DFT results

In₂S₂Se in I4₁md was studied in LDA (remark: doubtful: it includes the strain energy of another functional's geometry), where its enthalpy of formation equals -0.56 eV/atom.

Within HSE06, Y2Pd4In3 in P-3m1 (remark: doubtful: it includes the strain energy of another functional's geometry) is found to have an enthalpy of formation of -0.90 eV/atom.

Within HSE06, AuTl₂I₃Br₂ in P1̄ is found to have an enthalpy of formation of -0.54 eV/atom.

Within r2SCAN, the yttrium scandium phosphide YSc₂P₃ in I4/mmm is found to have an enthalpy of formation of -1.72 eV/atom.

Within r2SCAN-L, intermetallic Pd₂Au₅AgHg in P1̄ (P1̄ ordering, 100% unlike pairs) (remark: doubtful: it includes the strain energy of another functional's geometry) is found to have an enthalpy of formation of -0.06 eV/atom.

Within HSE06+D3(BJ), C₁₀H₈Br₂Cl₂Bi₂Pt in P1̄ is found to have an enthalpy of formation of 0.15 eV/atom.

the cesium tin lead bromide Cs₄SnPb₃Br₁₂ in I4/m was studied in r2SCAN, where its enthalpy of formation equals -1.57 eV/atom.

LiNa₂SbSe₄ in I4̄ was studied in LDA, where its enthalpy of formation equals -0.69 eV/atom.

Within PBEsol, Nb3TiGe2Sn2 in P3m1 is found to have an enthalpy of formation of -0.23 eV/atom.

Within SCAN, intermetallic MnAu₄CuGa₂ in P4/mmm (remark: not the ground state; doubtful: it includes the strain energy of another functional's geometry) is found to have an enthalpy of formation of -0.21 eV/atom.

intermetallic Co₄MgIn₃ in P4/mmm was studied in r2SCAN+rVV10, where its enthalpy of formation equals 0.23 eV/atom.

Within r2SCAN, the chromium hafnium tantalum carbide CrHfTaC₃ in Imm2 is found to have an enthalpy of formation of -0.59 eV/atom.

Within PBEsol, FeO₂Cl in C2/m (remark: doubtful) is found to have an enthalpy of formation of -0.66 eV/atom.

intermetallic Ti₂TaIr in Ama2 was studied in RPA@r2SCAN, where its enthalpy of formation equals -0.53 eV/atom.

the potassium magnesium bismuth iodide KMgBiI₆ in P312 was studied in PBEsol, where its enthalpy of formation equals -1.07 eV/atom.

Within LDA, NiHfGeSi in P4/nmm (remark: doubtful: it includes the strain energy of another functional's geometry) is found to have an enthalpy of formation of -0.68 eV/atom.